DFT results

| compound | symmetry | system | functional | remark | result |
|---|---|---|---|---|---|
| cubic Nb | Im3̄m, No. 229 | substitutional K atom (K(Nb)) | r2SCAN | - | net Bader charge of potassium 0.44 e; atomic magnetic moment of potassium 0 Bohr magnetons; trace of the relaxation volume tensor 11.6 Å³; shortest K-Nb interatomic distance 3.03 angstrom |
| tetragonal Ru-Al compound Ru₂Al₃ | I4/mmm, No. 139 | vacancy-mediated K diffusion, Al-site substitutional–vacancy pair, vacancy also on the Al site | r2SCAN | - | QTAIM (Bader) net atomic charge of K at the saddle point 0.41 e; K magnetic moment at the saddle point 0 Bohr magnetons; transition-state relaxation volume 6.5 Å³; shortest K–Al separation in the transition-state geometry 2.68 angstrom; shortest K–Ru separation in the transition-state geometry 2.70 angstrom |
| K atom inserted into amorphous Ti₃₈B₂₅N₃₇ | - | relaxed from the largest voids, site-averaged | r2SCAN | a learned potential made the glass | q_Bader(K) at the energy minimum 0.70 e; Bader volume of K at its equilibrium site 14.5 Å³; on-site magnetic moment of potassium in its relaxed configuration 0 Bohr magnetons; relaxed NN distance around K 2.43 angstrom |
| K atom inserted into amorphous Ni₆₀Nb₄₀ | - | relaxed from the largest voids, site-averaged | r2SCAN | a learned potential made the glass | q_Bader(K) at the energy minimum 0.52 e; Bader volume of K at its equilibrium site 13.7 Å³; on-site magnetic moment of potassium in its relaxed configuration 0 Bohr magnetons; relaxed NN distance around K 2.56 angstrom |